Task: estimate the PBEsol result for MoW2Si6(001) surface in C222, #21 (film 6.6 angstroms in thickness).
Answer: WF 4.4 eV